DFT results

DFT-PBEsol gives a single Cu adatom at a close-packed step, with Ag in every second site of its edge, of Cu(100) (remark: the same calculation in r2SCAN+rVV10 missed its lab check on metal adatoms; the adatom is metastable, as it's lower once it enters or rearranges the surface; the added element's arrangement is assumed) an adsorption energy at the base of the step, with respect to an isolated atom (negative means binding) of -3.846 eV.